Computed values

cubic Ti₄WIr₃ (Im3̄m, No. 229)
functional: PBEsol with the coupling to phonons, with spin-orbit coupling
linear specific heat coefficient including spin-orbit effects: 28.15 mJ/(mol K²)

cubic Sr₃Ir₄Ga₄ (I4̄3m, No. 217)
functional: PBEsol with the coupling to phonons, with spin-orbit coupling
linear specific heat coefficient including spin-orbit effects: 26.08 mJ/(mol K²)

Nb2Te (P4/nmm)
functional: PBEsol with the coupling to phonons, with spin-orbit coupling
linear specific heat coefficient including spin-orbit effects: 15.98 mJ/(mol K²)